the gas-phase reaction SbMe2(OMe) → SbMe2 + OMe | PBE0-D3(BJ) | Sb-O distance to the leaving ligand in the reactant 1.979 Å | total Wiberg-Mayer bond order to the leaving ligand 0.73 | relaxed force constant of the bond that breaks 294 N/m | Bader charge on the leaving ligand in the reactant -0.65 e | electronic dissociation energy to unrelaxed fragments 292 kJ/mol
monoanion [CdF$_{3}$(H$_{2}$O)$_{2}$]⁻ in water solution, distorted trigonal bipyramidal, singlet | B3LYP-D4/C-PCM with no outer waters | shortest bond length from Cd to F 2.124 Å | longest bond length from Cd to F 2.188 Å | shortest bond length from Cd to water 2.393 Å | longest bond length from Cd to water 2.587 Å
amorphous SiO$_{2}$ with a surface OH concentration of 4.1 per nm², reaction O-H* + (O)2ZrCl2* → (O)3ZrCl* + HCl (later ligand exchange; following O-H* + ZrCl4 → O-ZrCl3* + HCl and then O-H* + O-ZrCl3* → (O)2ZrCl2* + HCl; the grafted Zr is bonded to two O and one OH of the surface), 1.45 nm² supercell | HSE06-D3(BJ)//r²SCAN+rVV10 (remark: r2SCAN+rVV10 missed its lab check on barriers; one patch of a glass that a learned potential made) | activation barrier 0.99 eV | reverse barrier (from the adsorbed products) 0.26 eV | overall barrier (largest rise from any state to a later one, desorption included) 1.29 eV
surface step Al(CH$_{3}$)$_{3}$Cl* + Ti(CH$_{3}$)Cl$_{2}$* → Ti(CH$_{3}$)$_{2}$Cl$_{2}$* + Al(CH$_{3}$)$_{2}$Cl* on the aluminum-terminated (110) face of Al$_{3}$Ti | rev-vdW-DF2 (remark: the saddle is only one stage's, and another may be higher; DFT didn't follow the whole path) | Al-C distance in the transition state (breaking bond) 2.05 Å | C-Ti distance in the transition state (forming bond) 2.90 Å | magnitude of the transition state's imaginary frequency (rigid slab) 17 cm-1 | net Bader charge on the adsorbate in the transition state -1.82 e | zero-point correction to the forward barrier -0.01 eV
hafnon (HfSiO$_{4}$), P dopant on a Si site ($\mathrm{P_{Si}}$), charge -2, spin 1/2, about C1 symmetry, nucleus: P with 3 O at 1.66 to 1.80 Å and 1 Si at 2.44 Å, part of the defect and with the most spin | HSE06 (remark: this charge is never the stable one; the isotropic part lacks core polarization) | isotropic ³¹P hyperfine coupling a 1876 MHz | axial ³¹P hyperfine coupling b (A∥ = a + 2b) 188 MHz
third transition state in the aqueous cleavage of the Si-O bond of SiF3-OB(OH)2 (a cluster model of borosilicate glass) by F⁻, 3 further explicit waters, etchant at 1 mol/L, associative path; at this point: 3 H transfers | ωB97M-V/SMD//B3LYP-D4 | Si-O Wiberg bond order (bond to the leaving group) 0.46 | intrinsic atomic orbital charge on the central Si 1.97 e | intrinsic atomic orbital charge on the leaving O -0.83 e
Si-I, complex formed by Au at a substitutional site and an interstitial H atom ($\mathrm{Au_{Si}}$–$\mathrm{H_{i}}$), charge -2, C3v symmetry, local vibrational mode: the only one, mainly a stretch of Au-H | r²SCAN | share of the mode's kinetic energy (on the defect's H) 1 | angle of the motion from a ⟨111⟩ direction (for the defect's H) 1 degrees
clean (110) surface of molybdenum, Mo(C6H6)2 adsorbed on a full inhibitor layer of (dimethylamino)trimethylsilane (bound by SiMe3(NMe2) → SiC5H14N* + ½ H2; 2.0 per nm²), less one molecule per cell,, at a gas pressure of 10 Pa, in a 1.54 nm² simulation cell | transition-state theory on rev-vdW-DF2//r²SCAN+rVV10 (remark: not checked against measurements; a structure isn't fully relaxed; with estimated vibrations) | log10 of the equilibrium fractional coverage by the intact molecule, ignoring reactions (250 °C) 0.0
amorphous InGaZnO$_{4}$, In atom (bonded to 5 O; 3.27 Å from the defect) at an O vacancy holding one H (charge -1; as H on metal; the missing O was bonded to 1 In and 3 Zn; nearest metals In at 1.4 Å, Zn at 2.2 Å, Zn at 2.4 Å, Zn at 3.0 Å and In at 3.2 Å) | LAK on r²SCAN geometries (remark: such values missed their lab check, which had only other elements; a learned potential made the glass; metals trap two of the electrons, and in HSE06 such forms are almost never as stable as charge +1; includes a lasting rearrangement of the glass) | quadrupole coupling C_Q of ¹¹⁵In -188 MHz
amorphous In-Zn mixed oxide with a molar In-to-Zn ratio of 2:1, In atom (neighbours O at 2.08, 2.15, 2.18, 2.20, 2.26 and 2.31 Å; nearest metal Zn at 3.03 Å; 4.94 Å from the defect) at an O vacancy (charge +1; the missing O was bonded to 4 In; nearest metals In at 2.0 Å, In at 2.3 Å, In at 2.4 Å, In at 2.8 Å and Zn at 3.7 Å) | LAK on r²SCAN geometries (remark: a learned potential made the glass; the structure isn't a minimum in HSE06; it may ionize in a larger cell; this form is never the stable one in HSE06) | net s spin on the atom (in its PAW sphere) 0.002 electrons | net p spin on the atom (in its PAW sphere) 0.000 electrons | net d spin on the atom (in its PAW sphere) 0.000 electrons
gas-phase reaction TiCp2Me2 + SiH4 → TiCp2HMe + SiH3Me | transition-state theory on CCSD(T)//PBE0-D3(BJ) (remark: not checked against measurements) | log10 of the rate per molecule in s⁻¹ under 100 Pa of the co-reactant (200 °C) -11.2 | log10 of the rate per molecule in s⁻¹ under 100 Pa of the co-reactant (300 °C) -9.0 | log10 of the rate per molecule in s⁻¹ under 100 Pa of the co-reactant (400 °C) -7.5
TiCu3 (Pmmn), r2SCAN structure, axes a < c < b | PBEsol | product ρλ of resistivity and mean free path (constant mean free path, along a) 15.1 ×10⁻¹⁶ Ω m² | product ρλ of resistivity and mean free path (constant mean free path, along b) 7.43 ×10⁻¹⁶ Ω m² | product ρλ of resistivity and mean free path (constant mean free path, along c) 16.9 ×10⁻¹⁶ Ω m² | product ρλ of resistivity and mean free path (constant mean free path, from the conductivity's mean over directions) 11.5 ×10⁻¹⁶ Ω m²
atomic O adsorbed on clean Ir(111), θ = 0.98 nm⁻² | r²SCAN+rVV10 (remark: this method missed its lab check) | adsorption energy (negative if bound) -4.79 eV | adsorption energy (against half a free O2 molecule) -1.96 eV
amorphous Si3N4 with 4.3 NH2 and 4.3 NH per nm², carrying the product of Mo(C6H6)2 → Mo(C6H6)* + C6H6, reaction Mo(C6H6)* + H2 → MoH(C6H6·H)*, surface cell area 1.16 nm² | r²SCAN+rVV10 (remark: not checked against measurements; a lower path may exist; its edge-sharing tetrahedra may be unusually reactive; one patch of a glass that a learned potential made; the precursor's own reaction is doubtful; the slab has a lower form) | transition-state energy (relative to the separated reactants) 0.70 eV
amorphous Ga$_{2}$O$_{3}$, H atom (neighbours Ga at 1.56 Å (which has 3 O); nearest O at 2.75 and 2.79 Å) at an O vacancy holding one H (charge +1; as H on metal; the missing O was bonded to 3 Ga; nearest metals Ga at 1.9 Å, Ga at 2.2 Å, Ga at 2.3 Å, Ga at 3.3 Å and Ga at 3.7 Å) | r²SCAN (remark: such values missed their lab check, which had only other elements; a learned potential made the glass) | quadrupole coupling C_Q of ²H 0.081 MHz | field-gradient asymmetry η 0.07
RhSi (Pnma, No. 62), freestanding nanowire (growth direction [001], diameter 0.47 nm), modeled as a periodic Rh$_{4}$Si$_{4}$ cell of 8 atoms | r²SCAN (remark: partly reconstructed from the ideal cut) | density of states at the Fermi level (broadened, with the Fermi level inside its gap) 0.0124 states/(eV atom)
zero-bias MIM junction of FE Hf$_{0.5}$Zr$_{0.5}$O$_{2}$(001) (Pca2_1) with W(110) on both sides, 8 cation planes thick, ordered alloy, bcc W strained to fit the film, abrupt single-domain model, polarization counted from cubic fluorite, with 1/2 O removed and 1/2 N added for each outermost cation at its top interface, polarized toward the top interface, planes counted from the interface that the polarization points away from | r²SCAN+rVV10 (remark: not checked against measurements) | out-of-plane polar cation-anion offset in cation plane 2 0.26 Å | out-of-plane polar cation-anion offset in cation plane 3 0.28 Å | out-of-plane polar cation-anion offset in cation plane 4 0.28 Å | out-of-plane polar cation-anion offset in cation plane 5 0.28 Å | out-of-plane polar cation-anion offset in cation plane 6 0.28 Å | out-of-plane polar cation-anion offset in cation plane 7 0.28 Å
an extra Li atom in amorphous Al2SiO5, charge +1, Fermi level at mid-gap, mean over cells' lowest sites | r²SCAN+rVV10 on r²SCAN geometries (remark: not checked against measurements; a learned potential made the glass) | solution energy (against bulk Li) -2.62 eV | solution energy (against a free Li atom) -4.24 eV
gas-phase dissociative ionization e⁻ + Sc(OMe)2 → Sc(OMe)⁺ + OCH3 + 2 e⁻ | ωB97M-V//ωB97X-D3(BJ) (remark: not checked against measurements; unsure, as CCSD(T) disagrees) | thermochemical threshold energy at 0 K 10.60 eV
Pt_2 on single-layer WS$_{2}$, energetically preferred 3D or upright adsorption geometry | r²SCAN+rVV10 | shortest Pt-Pt distance within the cluster 2.36 Å | shortest distance to a surface S atom 2.38 Å | net Bader charge on the cluster -0.05 e | net Hirshfeld spin moment on the cluster 1.7 μB | adhesion energy against the free cluster frozen in this shape (positive if bound) 1.96 eV
the reaction AlH(N(CH3)2)* → AlH* + N(CH3)2* on Al/Sc-terminated Al3Sc(111) | rev-vdW-DF2 | Al-N distance in the transition state (breaking bond) 2.87 Å | magnitude of the transition state's imaginary frequency (rigid slab) 102 cm-1 | net Bader charge on the adsorbate in the transition state -1.21 e | zero-point correction to the forward barrier -0.07 eV
gaseous WBr6, name: tungsten hexabromide | ωB97M-V//ωB97X-D3(BJ) | change in the cation's energy on relaxing from the neutral's geometry (the cation is rearranged) -1.49 eV | change in the anion's energy on relaxing from the neutral's geometry -0.17 eV
rhombohedral GeTe, Zr dopant on a Ge site ($\mathrm{Zr_{Ge}}$), best-case growth conditions for incorporation, μ_Zr = -3.28 eV and μ_Ge = 0 eV with the elemental standard states as zero | r²SCAN+rVV10 with HSE06 band edges (remark: not converged with the cell's size; not checked against measurements) | formation energy with Fermi level at valence band top (charge +1) 1.94 eV
GaN in the flat-layer P6_3/mmc-type hexagonal structure (planarity imposed), with Zn on 8.33% and Hf on 8.33% of cation sites, σ = 0, single SQS configuration, Ga$_{40}$Zn$_{4}$Hf$_{4}$N$_{48}$ | PBEsol (remark: not checked against measurements) | lattice constant a 3.347 Å | lattice constant c 4.723 Å